Calculated properties

formula & space group & case & theory & remark & result \\
\hline
HfO2 (hafnium dioxide) & #29 & W substitutional on Hf (W_{Hf}), charge 0, spin 1, about C1 symmetry, nucleus: Hf with 7 O at 2.03 to 2.27 Å, 3.39 Å from the atom with the most spin & hybrid DFT (HSE06) & the electron may be partly the host's own & net spin on the atom (in its Voronoi cell) 0.005 electrons; net d spin on the atom (in its PAW sphere) 0.004 electrons \\
4H-carborundum & - & Be substitutional on Si neighboring a vanadium substitutional on Si, 4H polytype, charge 0, spin 1/2, on the hexagonal site of Si and the quasi-cubic site of Si, about C1 symmetry, nucleus: C with 1 Be at 1.82 Å and 3 Si at 1.85 to 1.87 Å, 3.19 Å from the atom with the most spin & r2SCAN on HSE06 geometries & - & net spin on the atom (in its Voronoi cell) 0.077 electrons \\